Computed values

We ran r2SCAN+rVV10 on BaLa2WO7 (P21/c) and found that its net magnetization is 0.0 μ_B/atom.

When potassium hydride (KH) (Cmcm, No. 63) is calculated with r2SCAN, the net magnetization is 0.0 μ_B/atom.

When La₂GaAlO₆ (P2₁/c, No. 14) is calculated with HSE06, the net magnetization is 0.0 μ_B/atom.

We ran r2SCAN on Sr₅Hf₂Ta₁₁Fe₈Ru₄Sb₁₃S₅ (P4̄m2, No. 115) and found that its net magnetization is 0.0 μ_B/atom.

When AgCuSb₂Se₄ (P2₁/c, No. 14) is calculated with r2SCAN, the net magnetization is 0.0 μ_B/atom.

We ran r2SCAN+rVV10 on Rb₂Ba₂SbP (Cmm2, No. 35) and found that its net magnetization is 0.0 μ_B/atom.

We ran r2SCAN+rVV10 on Y4Se3S (R-3m) and found that its net magnetization is 0.0 μ_B/atom.

When Li₃MgCu₂Si₂ (P4̄m2, No. 115) is calculated with r2SCAN, the net magnetization is 0.0 μ_B/atom.